Simulation summary

Ca4YSe5 [I4/mmm], (110) surface, 11.6 Å film
functional: r2SCAN+D3(BJ)
remark: doubtful: it includes the strain energy of another functional's geometry
surface energy: 0.6 J/m^2

Cd2OS [Pnma], v_Cd× defect (4-fold site), 32-atom cell, from the pure elements
functional: MACE-MPA-0 (machine-learned potential)
energy of formation: 3.3 eV

CsNdHgSe3 [Cmcm], K substituting for Cs, 1 in 6
functional: r2SCAN meta-GGA
total spin moment ms of the cell: 18 Bohr magnetons
highest spin moment of any atom: 2.770 Bohr magnetons

Zr5Mo [P4/mmm], (101) surface, 6.4 Å film
functional: HSE06 hybrid DFT
remark: doubtful: it includes the strain energy of another functional's geometry
surface energy: 1.8 J/m^2